First-principles data

LDA gives the (10-10) surface plane of hexagonal Zr3Ti3SiAs2 (P-62m) (17.9 Å slab) a work function of 3.8 eV.